First-principles data

At the MS-PBEl level, NiFeTa3 in Cmmm (superlattice, 1/1 stacking) shows an average DOS within approximately ±0.4 eV of the Fermi level of 0.853 states/eV per atom, a near-EF spin polarization of -11.96 % and a highest spin moment of any atom of 1.905 μ_B.